{"formula": "NaI3O8", "sg": "P-4", "case": "P substituting for O (site 4 of 4), 6.25% P", "xc": "HSE06", "computed maximum gap around the Fermi energy [eV]": 1.539, "computed ε(lowest unoccupied) − ε(highest occupied) [eV]": 1.539, "cell spin magnetic moment [μ_B]": 1, "largest atomic spin magnetic moment [μ_B]": 0.535}
{"formula": "NbTaO₅", "sg": "C2", "xc": "SCAN0", "computed maximum gap around the Fermi energy [eV]": 5.321, "computed ε(lowest unoccupied) − ε(highest occupied) [eV]": 5.321}
{"formula": "ordered W₀.₇₅Mo₀.₂₅Se₀.₅Te₁.₅", "sg": "P-6m2", "case": "neutral missing tellurium atom (VTe) (site 1 of 3), 36-atom supercell", "xc": "HSE06", "computed maximum gap around the Fermi energy [eV]": 0.828, "computed ε(lowest unoccupied) − ε(highest occupied) [eV]": 0.828}
{"formula": "Mn₃K₂S₄", "sg": "P2/c", "case": "neutral missing potassium atom (VK) (site 2 of 2), 36-atom supercell", "xc": "r2SCAN", "remark": "not the ground state", "computed maximum gap around the Fermi energy [eV]": 1.159, "computed ε(lowest unoccupied) − ε(highest occupied) [eV]": 0.000}
{"formula": "Sb₂Se₂Te", "sg": "R3m", "case": "substitutional lead impurity at the antimony site (PbSb) (next to 6 Se), 1 out of 14", "xc": "r²SCAN+D3(BJ)", "computed maximum gap around the Fermi energy [eV]": 0.569, "computed ε(lowest unoccupied) − ε(highest occupied) [eV]": 0.000}
{"formula": "Si2SSe3", "sg": "Cm", "xc": "TASK", "computed maximum gap around the Fermi energy [eV]": 3.434, "computed ε(lowest unoccupied) − ε(highest occupied) [eV]": 3.434}
{"formula": "beta-CdUO₄", "xc": "DD-PBE0", "computed maximum gap around the Fermi energy [eV]": 4.167, "computed ε(lowest unoccupied) − ε(highest occupied) [eV]": 4.167}
{"formula": "wurtzite GaAs", "sg": "P6₃mc", "xc": "DD-r²SCANH", "computed maximum gap around the Fermi energy [eV]": 1.408, "computed ε(lowest unoccupied) − ε(highest occupied) [eV]": 1.408, "measured": "GaAs (phase not stated): band gap = 1.43 eV (low-temperature grown)"}
{"formula": "SnHgAg₂S₃Se", "sg": "Cm", "xc": "HSE06", "computed maximum gap around the Fermi energy [eV]": 0.832, "computed ε(lowest unoccupied) − ε(highest occupied) [eV]": 0.832}
{"formula": "Al3B5N5P3", "sg": "Cm", "xc": "HSE06+D3(BJ)", "computed maximum gap around the Fermi energy [eV]": 1.578, "computed ε(lowest unoccupied) − ε(highest occupied) [eV]": 1.578}
{"formula": "TiSi2C3", "sg": "P3m1", "case": "Hf substituting for Ti, 1 in 9", "xc": "ωB97X", "computed maximum gap around the Fermi energy [eV]": 6.203, "computed ε(lowest unoccupied) − ε(highest occupied) [eV]": 6.203}
{"formula": "MoW₂S₅Te", "sg": "P3m1", "xc": "r²SCAN+D3(BJ)", "computed maximum gap around the Fermi energy [eV]": 0.382, "computed ε(lowest unoccupied) − ε(highest occupied) [eV]": 0.382}
{"formula": "TiLaNO₂", "sg": "P1", "case": "substitutional arsenic impurity at the oxygen site (AsO) (site 6 of 8), doped with 6.25% arsenic", "xc": "HISS", "remark": "doubtful", "computed maximum gap around the Fermi energy [eV]": 1.523}
{"formula": "ordered In₀.₂₅Ga₀.₇₅P₀.₈₇₅As₀.₁₂₅", "sg": "R3m", "case": "substitutional tin impurity at the gallium site (SnGa) (site 5 of 6), 1 out of 18", "xc": "r2SCAN", "computed maximum gap around the Fermi energy [eV]": 0.855, "computed ε(lowest unoccupied) − ε(highest occupied) [eV]": 0.000}
{"formula": "LiH₃NI", "sg": "P2₁", "case": "neutral argon interstitial (Arᵢ), 48-atom supercell", "xc": "DD-PBE0", "computed maximum gap around the Fermi energy [eV]": 6.658, "computed ε(lowest unoccupied) − ε(highest occupied) [eV]": 6.658}
{"formula": "K2PtBr4", "sg": "P4/mmm", "xc": "r²SCANh", "computed maximum gap around the Fermi energy [eV]": 2.563, "computed ε(lowest unoccupied) − ε(highest occupied) [eV]": 2.563}